- Ag2MgSiTe4 (No. 121), (001) surface: the study of adsorption in HSE06 (starting from r²SCAN+rVV10's structures) adsorption energy E_ads of H at the HSE06 level 1.06 eV
- Bi8Ga15P8Ru (No. 5): r²SCAN+rVV10 formation enthalpy -0.15 eV/atom
- Au2CsNa6 (No. 123): r²SCAN+rVV10 shear elastic modulus 7 GPa, E 17 GPa
- wolframite indium tantalate: DFT-HSE06 calculated minimum direct energy gap 5.49 eV, calculated energy gap including spin-orbit interaction 5.31 eV
- InNaS2 (No. 122): DFT-r2SCAN magnetic moment per atom 0.00 μB/atom
- Pb2Pa2O7 (Fd-3m): DFT-r2SCAN shear elastic modulus 49 GPa, E 130 GPa
- MgPd2In3 (Cmcm), (100) surface: DFT-r2SCAN work function φ 3.88 eV
- Co8F4InO16P3 (No. 1): r²SCAN+U shear elastic modulus 39 GPa, E 104 GPa
- CaO6SnTi2 (No. 38), (010) surface: DFT-r2SCAN γ_surf 0.99 J/m2
- NbRh (No. 10), (11-1) surface: DFT-r2SCAN γ_surf 2.41 J/m2
- Bi2Fe2Al2O9 (Pbam), neutral O vacancy, O-rich: DFT-r2SCAN E_form 3.88 eV
- Al7La2Mg (No. 115): r²SCAN+rVV10 formation enthalpy -0.37 eV/atom